First-principles data

DFT-r2SCAN predicts that monoclinic MgGa4Al (space group #12) has a ρλ along the worst axis of 9.52 ×10⁻¹⁶ Ω m².
DFT-r2SCAN gives orthorhombic NiPd14Te (space group #38) a formation energy of 0.0 eV per atom.
r²SCAN+rVV10 predicts that trigonal KPbBiCl6 (space group #163) has an electron effective mass for density of states calculations of 0.91 m0, an effective density of states in the conduction band at room temperature of 2.2e+19 cm^-3, an energy difference between the first and second conduction bands of 0.03 eV, a hole effective mass of 2.5 m0, a density of states effective mass of holes of 2.2 m0 and a valence-band effective DOS at room temperature of 8.4e+19 cm^-3.
r²SCAN+rVV10 predicts that monoclinic HgBi2 (space group #15) has a bandgap calculated with spin–orbit coupling (SOC) of 0.00 eV.